Computed values

PBEsol gives ScPdAl5 in P4/mmm a mass density of 4.00 g/cc and a density of states at the Fermi energy of 0.30 per eV per atom.
r2SCAN gives ScZrP2 in R-3m a mass density of 4.43 g/cc, an atomization energy per atom of 5.75 eV per atom and a density of states at the Fermi energy of 0.384 per eV per atom.